Within DD-PBE0 on HSE06 geometries, Sc on Zr's site next to interstitial H in monoclinic ZrO2 (space group P21/c) (charge +1, spin 1/2, about C1 symmetry) (remark: a lower, rearranged state exists) is found to have a net spin magnetization summed over all H sites of 0.00 electrons, a net spin magnetization summed over all O sites of 1.04 electrons, a net spin magnetization summed over all Sc sites of -0.01 electrons and a net spin magnetization summed over all Zr sites of -0.03 electrons.